Computed values

Compound; Symmetry; Case; Method; Bulk modulus K [GPa]
VTiF6; I4/mmm; -; PET-OMat-S (machine-learned potential); 78
V2ZnCaO7; C2; -; DFT (PBEsol); 89
Ru8Zr; I4/mmm; -; PET-OMat-S (machine-learned potential); 241
Ga3Ra2BaSi3H3; R3; on the lattice of BaRa2Al3Si3H3; DFT (PBEsol); 46